[PBEsol] Cr3TcB8 (No. 6): shear modulus = 237 GPa, E-modulus = 565 GPa
[HSE06] ordered In0.5Al0.5N (No. 33): calculated VBM–CBM gap = 2.78 eV [observed: In0.5Al0.5N (alloy, wurtzite, P63mc): optical gap = 2.56 eV (film, sputtered on sapphire, degenerate n-type 10^20-10^21 cm-3, Burstein-Moss shifted)]